Calculations on the (11-20) surface of Sr4IrO6 (R-3c) with r2SCAN yield an IP of 2.41 eV. With HSE06, we obtain for rhombohedral Au3O6Pb (R-3, #148) a calculated Eg^dir of 1.52 eV.